Calculations on Fe substituting for Ti in β-Al2TiO5 (Cmcm) (1 in 6) with DFT (PBEsol) yield a net spin moment of the cell of 4 μB and a largest spin moment on one atom of 2.938 μB.
Calculations on Ga3Al4P2As5 (I-4m2) with HLE17 yield a computed widest gap near the Fermi level of 1.812 eV and a computed gap between filled and empty levels of 1.812 eV.
Calculations on MgHgZn2S4 (R3m) with BEEF-vdW yield a computed widest gap near the Fermi level of 0.988 eV and a computed gap between filled and empty levels of 0.988 eV.
Calculations on Mg6Bi2N (Fm-3m) with DFT (PBEsol) yield a density of states within about 0.2 eV of the Fermi level of 0.321 states/eV per atom.
With DFT (r2SCAN), we obtain for an O atom occupying a N lattice site (site 5 of 6) in Hf3Zr2TaN6 (P3m1) (substituted fraction x = 1/24) a lattice constant a of 3.118 Å, a lattice constant c of 16.50 Å, a mean distance from the doped site to its 6 nearest neighbours of 2.315 Å and a change in volume per atom of 0.164 %.
With SCAN0, we obtain for a neutral Mg-on-Al antisite defect in Mg2GaAl3O8 (R3m) (56-atom host supercell) a computed widest gap near the Fermi level of 5.260 eV, a computed gap between filled and empty levels of 1.256 eV, a net spin moment of the cell of 1 μB and a largest spin moment on one atom of 0.245 μB.
Calculations on a Br atom occupying a S lattice site (site 1 of 3) in BaSbGaS4 (P21/m) (substituted fraction x = 1/16) with B3PW91 yield a computed gap between filled and empty levels of 0.000 eV and a largest spin moment on one atom of 0.172 μB.
Calculations on a nanosheet of CaBiBS4 (C2/m) (2-layer stack) with r²SCAN+D3(BJ) yield an ionization potential of 6.18 eV.
With PET-OMat-S+D3(BJ) (machine-learned potential), we obtain for Sb substituting for S (site 2 of 3) in Mg2Cd3S3Te2 (Cm) (1 in 9) a substitution energy of 2.23 eV.
Calculations on La2PdAs (Cmcm) with v2-sregTM yield a density of states within about 0.2 eV of the Fermi level of 0.658 states/eV per atom.
Calculations on a neutral missing Cu atom (site 3 of 3) in PtCu3 (C2/m) (supercell size: 32 atoms, chemical potential limit: Cu-rich) with hybrid DFT (HSE06) (remark: doubtful: it includes the strain energy of another functional's geometry) yield a formation energy of 1.41 eV.
Calculations on BeCN2 (100) (I-4m2) (thickness t = 8.9 Å) with hybrid DFT (HSE06) yield an ionization potential of 6.85 eV.